{"compound": "GaLaTe2", "space_group": "#166", "method": "r²SCAN", "bulk elastic modulus [GPa]": 30}